DFT results

Calculations on the neutral point defect C<sub>i</sub> in Co2 Cr1 W1 in P4/mmm, No. 123 (32-atom cell, μ<sub>i</sub> = μ<sub>i</sub>(pure element)) with DFT (r2SCAN) yield a defect formation energy of -0.10 eV.
Calculations on a neutral Se-on-S antisite (site 3 of 3) in HgZn4S3Se2 in Imm2 (30-atom cell, from the pure elements) with r²SCAN+rVV10 yield a defect formation energy of 0.29 eV.